Computed values

formula; case; functional; remark; doping-induced valence band edge shift (aligned at the host cores) [eV]; VBM spectral weight [%]; Si-projected weight of the valence-band edge [%]; doping-induced conduction band edge shift (aligned at the host cores) [eV]; unfolded weight at the conduction band edge E_c [%]; Si share of the CB edge [%]
GaSb (space group F-43m) doped with 2.7×10²⁰ cm⁻³ Si occupying 1.56% of the Sb sublattice; neutral dopants in a periodic supercell, lattice constants fixed at the undoped r2SCAN+rVV10 values, without SOC; LAK on r²SCAN geometries; not checked against measurements; 0.026; 100; 0.8; 0.021; 99; 0.5